Calculated properties

r²SCAN predicts that a neutral F interstitial in Hf4TaSe5Te5 [P3m1] (45-atom cell) (remark: doubtful: the cells may differ in a second way, such as a distortion that only some of them made, so their differences needn't come from the stated change) has a DOS within ~0.4 eV of EF of 0.224 states/eV per atom. HISS gives the (11-20) surface of InAl4AsSb4 [R3m] (4.3 Å film) a calculated min. direct gap of 2.412 eV. PBEsol gives NiAs-type scandium monotelluride a DOS within ~0.4 eV of EF of 0.787 states/eV per atom. In the lab, bulk OsP4 (r, CdP4 type, P21/c) shows a band gap of 0.4 eV (powder, 300 to 500 K, thermal gap, twice the resistivity activation energy, resistivity vs temperature). PBEsol gives alpha-osmium tetraphosphide(010) surface [P21/c] (thickness t = 18.7 Å) a calculated bandgap energy of 0.47 eV. PBEsol predicts that BiO4Ru [P21/c] has a DOS within ~0.4 eV of EF of 0.597 states/eV per atom. r²SCAN+rVV10 gives antimony-site lead in PdSbSr [P63/mmc] (1 out of 8) a DOS within ~0.4 eV of EF of 0.635 states/eV per atom. r²SCAN gives Zn substituting for Al (next to 8 Al and 4 Mg) in MgAl2 [Fddd] (1 in 16) a substitutional energy of -0.01 eV. HSE06 predicts that the (010) surface of Al5As2Sb3 [Cm] (8.4 Å film) has a γ_surf of 0.65 J/m^2. HSE06 predicts that CaFe2Si2(101) surface [I4/mmm] (thickness t = 3.6 Å) (remark: doubtful) has a spin polarization ratio near the Fermi energy of 90.93 %. r²SCAN predicts that Co4Fe5Si3 [Imm2] has a magnetic moment per atom of 1.34 μ_B/atom. PBEsol predicts that a neutral In vacancy (next to 9 In and 3 Mg) in Mg2In3 [R-3m] (35-atom cell, In-rich) (remark: doubtful: it relaxed to a cell whose proportions differ from the given one's by over 8%) has an energy of formation of 0.58 eV. r²SCAN+SOC gives germanium-site aluminum in Ge2SnZr5 [Fmmm] (1 out of 8) a substitutional energy of 1.10 eV. r²SCAN predicts that AlAuLa(100) surface [Imm2] (thickness t = 6.9 Å) has a γ_surf of 1.22 J/m^2. r²SCAN gives a neutral Zn vacancy (site 2 of 3) in SrMg2Zn9 [C2/m] (36-atom cell) an average nearest-neighbor outward relaxation at the defect site of -0.027 Å and a greatest distance moved by any host atom of 0.194 Å. SevenNet-0 (machine-learned potential) gives Ti5Fe4Rh [P4/mmm] a Hill-averaged shear modulus GH of 20.88 GPa, a Young's modulus (Voigt–Reuss–Hill average) of 60.30 GPa, a C11 of 252.0 GPa, a C12 of 139.8 GPa, a C13 of 148.6 GPa and a C33 of 244.1 GPa. HISS predicts that the (010) surface of CoPt2Ni3 [Cm] (5.3 Å film) (remark: doubtful: it includes the strain energy of another functional's geometry) has a γ_surf of 1.79 J/m^2. MACE-MPA-0 (machine-learned potential) gives GeHfTa [I4/mmm] (remark: without LO-TO splitting) a highest optical phonon frequency at Γ of 225 cm^-1. PBEsol predicts that silicon-site niobium in A15 trichromium silicide (1 out of 8) has a substitutional energy of 3.37 eV. r²SCAN predicts that La2O(110) surface [P4/mmm] (thickness t = 10.2 Å) has a γ_surf of 0.70 J/m^2. HSE06 predicts that a neutral Ba vacancy (next to 2 Ag and 1 Au) in Ba8AuAg3 [R-3m] (24-atom cell) has a DOS within ~0.4 eV of EF of 0.859 states/eV per atom. PBEsol gives the neutral magnesium vacancy (12-fold site) in LaMg8Zn4 [I4/mmm] (52-atom simulation cell) a DOS within ~0.4 eV of EF of 0.414 states/eV per atom. LDA gives lead-site antimony in pyrite-type plumbic oxide (1 out of 8) (remark: doubtful: the pseudopotential, basis or grid may have caused an error) a substitutional energy of -1.41 eV. vdW-DF-cx gives Cr substituting for Al in Ti4AlN3 [P63/mmc] (12.5% Cr) (remark: doubtful: the moment doesn't fit the electron count, so bands are partly filled on this k-mesh) a net spin magnetisation per cell of 3.202 μ_B and a largest local magnetic moment (spin contribution) of 2.994 μ_B. r²SCAN predicts that a two-dimensional (2D) nanosheet of AsMnSe4 has a DOS within ~0.4 eV of EF of 0.281 states/eV per atom, a spin polarization ratio near the Fermi energy of 5.17 % and a largest local magnetic moment (spin contribution) of 3.122 μ_B. WC gives selenium-site arsenic in SSe2Zn3 [I-4m2] (1 out of 10) (remark: doubtful: the moment doesn't fit the electron count, so bands are partly filled on this k-mesh) a net spin magnetisation per cell of 0.843 μ_B and a largest local magnetic moment (spin contribution) of 0.132 μ_B. HSE06 gives europium-site potassium in EuInPt4 [F-43m] (1 out of 4) a DOS within ~0.4 eV of EF of 0.394 states/eV per atom, a spin polarization ratio near the Fermi energy of 26.70 %, a net spin magnetisation per cell of 20.27 μ_B and a largest local magnetic moment (spin contribution) of 6.853 μ_B. PBEsol predicts that Al7Ca3Mg2(100) surface [C2/m] (thickness t = 13.8 Å) has a DOS within ~0.2 eV of EF of 0.448 states/eV per atom. r²SCAN gives the neutral zirconium vacancy in cesium metazirconate [Cmcm] (36-atom supercell, elemental reference states) (remark: doubtful: it includes the strain energy of another functional's geometry) an energy of formation of 16.05 eV. SevenNet-l3i5+D3(BJ) (machine-learned potential) predicts that the (100) surface of Rb2MgCl2I2 [I4/mmm] (10.2 Å film) has a γ_surf of 0.26 J/m^2. r²SCAN+D3(BJ)-ATM gives scandium(II) oxide(11-20) surface [R-3m] (thickness t = 6.6 Å) a vacuum work function of 2.64 eV. HSE06 predicts that Ga6InP7 [R3] has a unit cell dimension a of 10.34 Å and a unit-cell parameter c of 9.573 Å. r²SCANh predicts that B2Eu3O6 [R-3c] has a calculated maximum gap around the Fermi energy of 1.696 eV, a calculated energy of the lowest unoccupied state relative to the highest occupied state of 1.696 eV and a largest local magnetic moment (spin contribution) of 6.822 μ_B.